Calculated properties

With rev-vdW-DF2, we obtain for adsorbed MoI3 on silicon-terminated MoSi2(10-11) (hexagonal polymorph) (remark: the surface itself rearranges; some starts fell apart, so it may be short-lived) a shortest Mo–Si bond length between adsorbate and surface of 2.35 Å, a shortest Mo_ads–Mo_surf distance of 2.76 Å, a shortest I–Si bond length between adsorbate and surface of 2.71 Å, a shortest I–Mo bond length between adsorbate and surface of 2.88 Å and a max. Mo-I bond length (adsorbate) of 2.92 Å.